Formula	Symmetry	Case	Method	Ionization potential [eV]
tetragonal MgBi$_2$O$_4$	P4$_2$/mbc	(110)-oriented surface	r2SCAN meta-GGA	6.33
tetragonal bismuth(III) oxyiodide	P4/nmm	(001)-oriented surface	r2SCAN+rVV10	6.60
orthorhombic OsCa$_3$N$_3$	Cmcm	(010)-oriented surface	r2SCAN meta-GGA	3.47
MgNi3O7	R-3	(0001) surface, no spin	r2SCAN meta-GGA	8.47
orthorhombic CaB$_2$C$_{16}$	Cmmm	(001)-oriented surface	r2SCAN meta-GGA	2.09
tetragonal AlTlGe$_2$O$_6$	I4$_1$/a	(110)-oriented surface	r2SCAN meta-GGA	6.07
trigonal SnAlSbO$_6$	P312	(11-20)-oriented surface	r2SCAN meta-GGA	8.11
hexagonal InCdMgAsSe$_2$	P6$_3$mc	(11-20)-oriented surface	r2SCAN meta-GGA	5.71
CdZrSnS4	Imma	(101) surface	r2SCAN+rVV10	4.25
orthorhombic RhFeMgO$_4$	Imma	(110)-oriented surface	r2SCAN+U	4.58
tetragonal Pt$_4$BeS$_5$	I-4m2	(001)-oriented surface	r2SCAN meta-GGA	5.87
orthorhombic AsP	Pnma	(100)-oriented surface	r2SCAN+D4	4.73
rocksalt manganese monoselenide	-	(100)-oriented surface	r2SCAN+U	5.06
rhombohedral SnPbS$_2$	R-3m	(10-17)-oriented surface	r2SCAN meta-GGA	4.51
monoclinic Cd$_2$Te$_3$O$_8$	C2/c	(001)-oriented surface	r2SCAN meta-GGA	6.47
Ti3SeS5	Pmn21	(010) surface	r2SCAN+rVV10	6.08
α-cadmium diphosphide	-	(100)-oriented surface	r2SCAN meta-GGA	4.81
tetragonal ordered In$_{0.5}$Ga$_{0.5}$N	I-42d	(102)-oriented surface	r2SCAN+rVV10	5.61
calcium metaborate(I)	-	(001)-oriented surface	r2SCAN meta-GGA	6.50
β-yttrium(III) fluoride	-	(101)-oriented surface	r2SCAN meta-GGA	9.18
orthorhombic AlCa$_2$NaSe$_4$	Pmn2$_1$	(010)-oriented surface	r2SCAN meta-GGA	5.17
triclinic ordered In$_{0.25}$Ga$_{1.75}$O$_3$	P-1	(110)-oriented surface	r2SCAN meta-GGA	7.13
monoclinic VTiMg$_3$N$_5$	P2$_1$	(101)-oriented surface	r2SCAN meta-GGA	4.26
orthorhombic Sb$_2$TeSe$_2$	Pnma	(010)-oriented surface	r2SCAN+rVV10	5.22